## bare anatase TiO2(101), surface Ti atom (bonded to 5 O, and to Cl of the adsorbate; 0.7 Å below the adsorbate-free surface's top heavy atom) beside intact adsorbed AlMe2Cl, coverage 0.86 per nm²
PBEsol ΔSCF on r²SCAN+rVV10 geometries results
remark: its lab check passed, but had no case like this; its calibration, in a metal, may not carry over; less sure, as electrons probably drifted into a level that the hole pulls down; less sure for a transition metal in a compound
core-level Ti 2p3/2 binding energy (from the vacuum level of the adsorbate-free surface, calibrated to one measured line): 462.96 eV